Within r2SCAN, a Zn atom (bonded to 4 O; 3.94 Å from the defect) at an O vacancy (charge 0; the missing O was bonded to 2 In, 1 Ga and 1 Zn; nearest metals In at 2.1 Å, Zn at 2.2 Å, In at 2.3 Å, Ga at 2.4 Å and Zn at 3.3 Å) in amorphous InGaZnO4 (remark: such values missed their lab check; a learned potential made the glass) is found to have a ⁶⁷Zn quadrupolar coupling constant C_Q of 31.3 MHz and an asymmetry parameter of the nuclear quadrupole interaction of 0.30.